First-principles data

| crystal | symmetry | theory | remark | result | experimental value |
|---|---|---|---|---|---|
| SrLaZnRuO6 | P21 | r2SCAN | - | largest atomic moment 1.53 μB; magnetisation 0.00 T; lead of parallel spins over the best other order -17 meV per magnetic atom | - |
| YFe8Al4 | I4/mmm | r2SCAN | - | largest atomic moment 2.84 μB; magnetisation 1.21 T; size of the spin polarisation at Fermi level 27 %; lead of parallel spins over the best other order 85 meV per magnetic atom | - |
| FeCo3Ge | Cmcm | r2SCAN+rVV10 | - | largest atomic moment 3.00 μB; magnetisation 1.54 T; size of the spin polarisation at Fermi level 37 %; lead of parallel spins over the best other order 112 meV per magnetic atom | - |
| Sm3Co6Sn5 | Immm | PBEsol | 4f moments left out | largest atomic moment 1.22 μB; magnetisation 0.00 T; size of the spin polarisation at Fermi level 0.00 %; lead of parallel spins over the best other order -33 meV per magnetic atom | - |
| rutile iron difluoride | P42/mnm | r2SCAN+U | - | largest atomic moment 3.45 μB; magnetisation 0.00 T; lead of parallel spins over the best other order -19 meV per magnetic atom | ordered moment = 4 μB (for Fe, 23 K); FeF2 (amorphous): saturation moment per atom = 1.3 μB (film, approximate; saturated at high field, below 21 K, magnetization) |
| full-Heusler Co2VSi | - | r2SCAN | - | largest atomic moment 1.20 μB; magnetisation 0.78 T; size of the spin polarisation at Fermi level 100 %; lead of parallel spins over the best other order 99 meV per magnetic atom | - |
| NiTeO4 | P2/c | r2SCAN+U | - | largest atomic moment 1.71 μB; magnetisation 0.00 T; lead of parallel spins over the best other order -9 meV per magnetic atom | - |
| GdTa7O19 | P-6c2 | r2SCAN | the magnetic order is undecided | largest atomic moment 6.90 μB; magnetisation 0.24 T; lead of parallel spins over the best other order 0.0 meV per magnetic atom | - |